[PET-MAD-S 1.6 (machine-learned potential)] Ga2AlBP4 [Pm]: bulk modulus K = 93 GPa